DFT results

compound & symmetry & case & theory & remark & result \\
\hline
In-Ga-Zn oxide (amorphous, 1:1:2 metal atomic ratio) & - & O atom (bonded to 1 In, 1 Ga and 2 Zn at 1.89 to 2.16 Å), quenched structure 5, no defects & HSE06 on r²SCAN geometries & such values missed their lab check; a learned potential made the glass & oxygen-17 quadrupolar coupling C_Q -2.54 MHz \\
amorphous Al2O3 with 7.2 OH per nm² & - & reaction O-[C3H7Cl2Si]* + MoCl5 → O-MoCl4* + [C3H7Cl2Si]Cl at a full inhibitor layer of trichloro(propyl)silane (bound by Si(nPr)Cl3 + H* → SiC3H7Cl2* + HCl; 2.7 per nm²), less one molecule per cell,, 1.11 nm² cell, gas at 10 Pa & transition-state theory on HSE06-D3(BJ)//r²SCAN+rVV10 & not checked against measurements; an unconfirmed saddle; one patch of a glass that a learned potential made; the slab has a lower form; with estimated vibrations & decadic logarithm of the rate coefficient in s⁻¹ for reaction out of the adsorbed state at 400 °C 0.2 \\
hexagonal ruthenium metal (Ru) & P63/mmc & Si substituting for Ru at an ⟨a⟩-type edge dislocation on the prismatic plane, b = 1/3⟨11-20⟩, line direction [0001], slip plane (1-100), one defect per 8.5 Å of dislocation line & PBEsol & - & shortest interatomic distance to Si at the core 2.34 Å; Löwdin Q(Si), core site -0.22 e; lowest-energy site to core center distance 0.7 Å; Voronoi excess volume of its most favourable core site before segregation 3.6 % \\
Pca2₁ ZrO2 with 3.12% Ba on cation sites, compensated by vacancies on 1.56% of O sites & - & ε = -1% (biaxial), (001) film, Zr31BaO63 SQS supercell, uniform P reversal along the tetragonal-mediated path & HSE06 on r²SCAN+rVV10 geometries & not checked against measurements; the reversed state isn't stable & E_b to reach the tetragonal phase 38.0 meV per formula unit \\
reconstructed fluorinated β-Ga2O3(010) with terminal and bridging F after adsorption of 5.8 HF/nm² & - & removal of one surface atom as H2O(g), 1.37 nm² supercell & HSE06//r²SCAN+rVV10 & not checked against measurements; a rebuilt layer, which a real surface needn't reach; an upper bound & removal energy at the easiest site found, with any ligands taken from the surface 1.07 eV \\
adsorbate-free Ir(111) & - & Cl atom (bonded to 3 Ir of the surface) of reacted SiHCl3 (split into Cl2Si (on Ir), H (on Ir) and Cl (on Ir)), coverage 0.98 × 10¹⁴ cm⁻² & r²SCAN ΔSCF on r²SCAN+rVV10 geometries & its lab check passed, but had no case like this; other products may be lower & Cl 2p3/2 binding energy (referenced to the Fermi level, calibrated to one measured line) 198.77 eV \\
silanol-terminated SiO2(101) in the α-cristobalite structure, α_OH = 4.9 OH/nm² (single silanols only) & - & reaction O-AlMeCl* + NH3 → O-AlCl(NH2)* + CH4 (co-reactant's ligand exchange; following O-H* + AlMe2Cl → O-AlMeCl* + CH4; the grafted Al is bonded to one O and one OH of the surface), 1.63 nm² supercell & rev-vdW-DF2//r²SCAN+rVV10 & not checked against measurements & adsorption energy before reaction (negative if bound) -1.18 eV; E_rxn (separated products vs. separated reactants) -0.81 eV; energy change from the separated reactants to the separated products, at the energetically preferred site found -1.04 eV; energy of reaction from isolated reactants to adsorbed products, before any product desorbs -0.96 eV; E_des of the gaseous product 0.15 eV \\
hexagonal osmium (Os) & P63/mmc & substitutional Si atom & RPBE on r²SCAN geometries & not checked against measurements & dissolution energy of Si, referenced to bulk Si 0.52 eV \\
3C-carborundum & F-43m & vanadium-for-Si substitution, [defect] = 1×10²⁰ cm⁻³, q = +1, ignoring scattering from mobile carriers & HSE06 (partly with r²SCAN force constants) + T-matrix and Boltzmann transport & the same calculation in r2SCAN missed its lab check on dopants that give free carriers; the defect's scattering is probably a little low; from a small supercell, whose images affect the defect strongly & average phonon-defect scattering rate at 2 THz due to force-constant changes only 0.11 ns⁻¹; average phonon-defect scattering rate at 3 THz due to force-constant changes only 0.56 ns⁻¹; average phonon-defect scattering rate at 4 THz due to force-constant changes only 1.7 ns⁻¹; average phonon-defect scattering rate at 6 THz due to force-constant changes only 7.8 ns⁻¹; average phonon-defect scattering rate at 8 THz due to force-constant changes only 28 ns⁻¹; average phonon-defect scattering rate at 12 THz due to force-constant changes only 31 ns⁻¹ \\
In-Ga-Zn oxide (amorphous, 3:1:2 metal atomic ratio) & - & O atom (neighbours Ga at 1.85 Å (which has 4 O), In at 2.08 Å (5 O), In at 2.10 Å (6 O); 2.51 Å from the defect) at interstitial H (charge -1; as H on metal; nearest metals In at 1.8 Å, In at 2.1 Å, Zn at 2.6 Å, Ga at 3.1 Å and In at 3.2 Å) & LAK ΔSCF on r²SCAN geometries & not checked against measurements; a learned potential made the glass; usually not the lowest form at this charge; without the cell's charged background, about 0.2 eV higher per unit of positive charge & O 1s BE shift vs. mean O BE of the defect-free film -0.24 eV \\
oxidative addition (OA) of gaseous SiH2Cl2 to gaseous Ir(acac)(CO)2 giving gaseous Ir(SiH2Cl)(acac)Cl(CO)2 & - & acac: acetylacetonate & PBE0-D3(BJ)//ωB97X-D3(BJ) & the same calculation in ωB97M-V missed its lab check on transition metals' reaction enthalpies & molar reaction enthalpy Δ_rH at T = 298 K -3.4 kJ mol⁻¹ \\
gas-phase dissociative ionization e⁻ + SnEtCl3 → SnEtCl2⁺ + Cl + 2 e⁻ & - & - & PBE0-D3(BJ)//ωB97X-D3(BJ) & not checked against measurements & thermodynamic energy threshold E_thr at 0 K 11.34 eV \\
amorphous In-Zn mixed oxide with a molar In-to-Zn ratio of 1:3 & - & O atom (bonded to 2 In and 2 Zn; 3.95 Å from the defect) at an O vacancy (charge +2; the missing O was bonded to 1 In and 3 Zn; nearest metals Zn at 2.0 Å, Zn at 2.3 Å, In at 2.6 Å, Zn at 2.7 Å and Zn at 3.3 Å) & LAK on r²SCAN geometries & such values missed their lab check; a learned potential made the glass; the sign means little, as η is near 1 & oxygen-17 quadrupolar coupling C_Q -2.22 MHz \\
hydroxylated monoclinic ZrO2(-111), with 4.5 bridging OH per nm² & - & reaction O-H* + Ru(tmm)(CO)3 → O-Ru(CO)3(tmm·H)* (Ru(tmm)(CO)3 = tricarbonyl(trimethylenemethane)ruthenium) at a full inhibitor layer of butanal (bound by butanal + H* → C4H9O*; 3.0 per nm²), 1.33 nm² cell, gas at 10 Pa & transition-state theory on ωB97M-V//r²SCAN+rVV10 & not checked against measurements; from a constrained structure, not a true saddle; the true top may be higher; with estimated vibrations & decadic logarithm of the rate coefficient in s⁻¹ for reaction out of the adsorbed state at 250 °C -3.3 \\
cobalt cluster containing 4 atoms, supported on rhodium(111) & - & most favorable stacked or standing-up configuration & PBEsol & - & closest Co···Co contact within the cluster 2.25 Å; minimum distance to surface Rh atoms 2.42 Å; total Bader charge of the cluster 0.69 e; m_s of the cluster (Hirshfeld, net) 8.1 μ_B; binding energy of the cluster to the surface, relative to the free cluster in the same frozen geometry (positive if bound) 9.23 eV \\
a-InGaZnO4 at a low density of 4.75 g/cm³ & - & Zn atom (bonded to 4 O at 1.87 to 2.10 Å), quenched structure 2, no defects & HSE06 on r²SCAN geometries & such values missed their lab check; a learned potential made the glass & ⁶⁷Zn NQCC (C_Q) 20.1 MHz \\
In-Ga-Zn oxide (amorphous, 1:3:6 metal atomic ratio) & - & In atom (with a share of the trapped electrons; neighbours O at 2.05, 2.15, 2.21 and 2.24 Å; nearest metal Ga at 2.60 Å; 4.67 Å from the defect) at an O vacancy holding one H (charge -1; as H on metal; the missing O was bonded to 2 In, 1 Ga and 1 Zn; nearest metals In at 2.0 Å, Zn at 2.0 Å, Ga at 2.5 Å, In at 2.6 Å and Zn at 3.1 Å) & LAK ΔSCF on r²SCAN geometries & not checked against measurements; a learned potential made the glass; the structure isn't a minimum in HSE06; metals trap two of the electrons, and in HSE06 such forms are almost never as stable as charge +1; includes a lasting rearrangement of the glass; without the cell's charged background, about 0.2 eV higher per unit of positive charge & In 3d BE shift vs. mean In BE of the defect-free film -0.45 eV \\
the reaction Hf(N(CH3)2)(NH2)* → Hf(HN(CH3)2)(NH)* on Hf/N-terminated HfN(100) & - & - & r²SCAN+rVV10//rev-vdW-DF2 & the same calculation in rev-vdW-DF2 missed its lab check; the program warned about an electronic state & activation energy from the adsorbed reactant 2.18 eV \\
Pca2₁ Hf0.5Zr0.5O2 with 6.25% Sc on cation sites, compensated by vacancies on 1.56% of O sites & - & all stresses relaxed to zero, one SQS model Hf15Zr15Sc2O63, homogeneous (not domain-wall) switching with polar and spacer layers swapped & PBEsol & the same calculation in r2SCAN+rVV10 missed its lab check; another path to the same state is lower; real films switch at far lower fields & forward-switching intrinsic E_c, from the steepest gradient of the energy–polarization path 16.9 MV/cm; E_c (intrinsic, max. path slope, backward) 14.5 MV/cm \\
isolated He⁰–Os⁰ atom pair & - & lowest-energy state found, with respect to the isolated atoms & scalar-relativistic CCSD(T) & not checked against measurements & potential energy of interaction with the atoms 0.1 Å apart 9337.1 eV; potential energy of interaction with the atoms 0.125 Å apart 6375.0 eV; potential energy of interaction with the atoms 0.15 Å apart 4547.5 eV; potential energy of interaction with the atoms 0.2 Å apart 2515.5 eV; potential energy of interaction with the atoms 0.25 Å apart 1528.3 eV; potential energy of interaction with the atoms 0.3 Å apart 1000.2 eV \\
initially clean InP(110) after adsorption of 4.1 F atoms per nm² & - & 1.47 nm² supercell & RPBE//r²SCAN+rVV10 & a rebuilt layer, which a real surface needn't reach; r2SCAN+rVV10 missed its lab check on level shifts & vacuum level shift relative to the unmodified surface, referenced to the electrostatic potential deep in the slab 0.06 eV \\
gas-phase reaction SeMe(OH) → SeMe + OH & - & - & a collision-limit estimate on ωB97M-V//PBE0-D3(BJ) & not checked against measurements & log₁₀ of the upper-bound high-pressure-limit rate coefficient in s⁻¹ at 200 °C -12.0; log₁₀ of the upper-bound high-pressure-limit rate coefficient in s⁻¹ at 300 °C -6.9; log₁₀ of the upper-bound high-pressure-limit rate coefficient in s⁻¹ at 400 °C -3.4 \\
free-standing HfO2 slab (parent phase: non-polar orthorhombic Pbcn, orientation: (111), cation layers: 3) & - & bare slab, Miller indices for a 4.9 × 5.7 × 5.2 Å cell & one-shot HSE06 on r²SCAN+rVV10 orbitals and geometries & not checked against measurements; it may have no barrier to the lower form; only metastable; the k-mesh can miss a band edge & ionisation energy (mean of both faces) 7.79 eV; electron affinity referenced to the mean vacuum level of the two surfaces 2.13 eV; calculated energy gap (counting any surface states) 5.66 eV \\
NH3-assisted hydrolysis of the Si–N bond in the silicon nitride cluster model Si(OH)3-NHSiH3 in aqueous solution & - & 3 additional explicit H₂O, etchant at 1 mol L⁻¹, associative reaction path & ωB97M-V/C-PCM//B3LYP-D4 & this method missed its lab check; ωB97M-V's Si-N barriers are far below those from measured etch rates & Δ‡G at 25 °C (greatest increase from the reactants or any preceding local minimum) 68.6 kJ mol⁻¹; decadic logarithm of the Eyring–Polanyi rate per bond in s⁻¹ at 25 °C with etchant at 1 mol dm⁻³ 0.8 \\